Computed values

We ran GGA-PBEsol on Fe$_{3}$Co$_{2}$Mn (P$\bar{3}$m1) and found that its formation energy is 0.1 eV atom⁻¹. When Co3Ni2 (P-3m1) is calculated with BEEF-vdW, the density of states within about 0.2 eV of the Fermi energy is 1.120 states/eV per atom, the spin polarisation of the electronic states near the Fermi level is -73.85 % and the highest spin magnetic moment among all atomic sites is 1.662 Bohr magnetons. When SC16 GaAs (uniaxial strain ∥ [111]: -4.5%, transverse dimensions constant) is calculated with rSCAN, the strain energy is 19.97 meV per atom and the longitudinal stress in uniaxial tension (+) or compression (−) is -6.923 GPa. When Mg$_{2}$SnO$_{4}$ (I$\bar{4}$2d) is calculated with GGA-PBEsol, the ρ is 4.157 g/cc, the mean nearest-neighbour (NN) spacing is 1.968 Å, the a is 7.286 Å, the c-axis lattice parameter is 6.962 Å and the average distance from the Sn site to its 4 nearest neighbors is 1.968 Å. Experimentally, Mg2SnO4 (Fd-3m) has a density of 4.74 g/cm³. When Ta$_{3}$CaN (Cmcm) is calculated with HSE06 hybrid DFT (remark: doubtful: it includes the strain energy of another functional's geometry), the formation energy is -0.1 eV atom⁻¹. When RhCo$_{3}$Ni$_{2}$ (Amm2) (biaxially strained by +2.4% in the (001) plane) is calculated with GGA-PBEsol (remark: doubtful), the strain energy is 15.03 meV per atom. When Rh$_{3}$Co$_{5}$ (I$\bar{4}$m2) is calculated with r2SCAN meta-GGA, the total magnetic moment per atom is 1.6 μB/atom. When Au$_{3}$CuInBi (P3m1) is calculated with GGA-PBEsol, the formation energy is 0.0 eV atom⁻¹.